DFT results

[HSE06] FePd2Cu (space group No. 123), -0.75% [001] uniaxial strain (remark: doubtful: the cells may be in different spin or electronic states, so their differences needn't come from the stated change): lowest zone-center optical phonon frequency (negative if imaginary) = 88.59 cm-1
[r²SCAN] Cd3MnSe4 (space group No. 160) (remark: not the ground state): lowest zone-center optical phonon frequency (negative if imaginary) = 27.80 cm-1
[PET-MAD-S 1.6 (machine-learned potential)] ordered Cd0.875Hg0.125Te (space group No. 156): lowest zone-center optical phonon frequency (negative if imaginary) = 13.68 cm-1, Tr(κL)/3 at 300 K = 2.371 W m⁻¹ K⁻¹, κL (⊥ c, 300 K) = 2.435 W m⁻¹ K⁻¹, c-axis lattice thermal conductivity at 300 K = 2.242 W m⁻¹ K⁻¹, average lattice thermal conductivity of the isotopically pure crystal at 300 K = 2.391 W m⁻¹ K⁻¹
[r²SCAN] AgInZrSe3 (space group No. 11): lowest zone-center optical phonon frequency (negative if imaginary) = 25.30 cm-1
[PBEsol] Pt7Ag (space group Fm-3m), on the lattice of Pt7Ni: lowest zone-center optical phonon frequency (negative if imaginary) = 99.00 cm-1
[r²SCAN] Au3InSnBi (space group No. 146), +5.4% shear deformation between [11-20] and [1-100]: lowest zone-center optical phonon frequency (negative if imaginary) = 34.30 cm-1
[MACE-MPA-0 (machine-learned potential)] Ga4Si (space group No. 87) (remark: doubtful: it relaxed to a cell whose proportions differ from the given one's by over 8%): lowest zone-center optical phonon frequency (negative if imaginary) = 53.75 cm-1
[r²SCAN] ordered In0.75Al0.25As (space group No. 121): lowest zone-center optical phonon frequency (negative if imaginary) = 60.80 cm-1, Tr(κL)/3 at 300 K = 16.38 W m⁻¹ K⁻¹, κL (⊥ c, 300 K) = 16.90 W m⁻¹ K⁻¹, c-axis lattice thermal conductivity at 300 K = 15.32 W m⁻¹ K⁻¹, average lattice thermal conductivity of the isotopically pure crystal at 300 K = 16.40 W m⁻¹ K⁻¹
[PET-OMat-S (machine-learned potential)] Ca2Zn3 (space group No. 164): lowest zone-center optical phonon frequency (negative if imaginary) = 69.83 cm-1
[PBEsol] YScCu2Ga2 (space group No. 164): lowest zone-center optical phonon frequency (negative if imaginary) = 82.33 cm-1
[PBEsol] γ-TaNO, under biaxial strain of -1.6% in the (001) plane: lowest zone-center optical phonon frequency (negative if imaginary) = 78.75 cm-1, average ε∞ = 7.416, n_avg (long-wavelength limit, mean over directions) = 2.723
[PBEsol] Mg2Hg3SeTe4 (space group No. 160), keeping the Mg2Hg3STe4 lattice: lowest zone-center optical phonon frequency (negative if imaginary) = 14.08 cm-1
[r²SCAN] Mg2AgInSe4 (space group No. 121), under biaxial strain of -0.75% in the (100) plane: lowest zone-center optical phonon frequency (negative if imaginary) = 45.61 cm-1, average ε∞ = 5.598, n_avg (long-wavelength limit, mean over directions) = 2.366
[PBEsol] Ga4P2AsSb (space group No. 121): lowest zone-center optical phonon frequency (negative if imaginary) = 76.35 cm-1, Tr(κL)/3 at 300 K = 24.43 W m⁻¹ K⁻¹, κL (⊥ c, 300 K) = 25.77 W m⁻¹ K⁻¹, c-axis lattice thermal conductivity at 300 K = 21.74 W m⁻¹ K⁻¹, average lattice thermal conductivity of the isotopically pure crystal at 300 K = 24.99 W m⁻¹ K⁻¹
[r²SCAN] MnAlTe (space group No. 216) (remark: not the ground state): lowest zone-center optical phonon frequency (negative if imaginary) = -71.18 cm-1
[BEEF-vdW] CrB-type CaSi (space group No. 63), -3% [100] uniaxial strain: lowest zone-center optical phonon frequency (negative if imaginary) = 153.0 cm-1